Simulation summary

| Compound | Space group | System | Theory | Remark | Solute–vacancy binding energy (positive = attractive) [eV] |
|---|---|---|---|---|---|
| gold dialuminide | Fm-3m | vacancy-assisted Pd migration, on Al's site, paired with a vacancy of Al | RPBE on r²SCAN geometries | not checked against measurements | 0.46 |
| niobium subnitride | P-31m | vacancy-assisted La migration, on Nb's site, paired with a vacancy of Nb | DFT-r2SCAN | not checked against measurements | 1.17 |